First-principles data

[ωB97X-D3(BJ)] gaseous Cu(OH)(iPr-amd)⁺, triplet, cation of: (N,N'-diisopropylacetamidinato)(hydroxo)copper: Hirshfeld charge on Cu = 0.61 e, net Hirshfeld charge of the hydroxide ligand = -0.22 e, ligand Hirshfeld charge, N,N'-diisopropylacetamidinate = 0.61 e, Hirshfeld spin population on the Cu atom = 0.60, unpaired spin population on the hydroxyl ligand from Hirshfeld analysis = 0.32, Hirshfeld spin population on the N,N'-diisopropylacetamidinato ligand = 1.09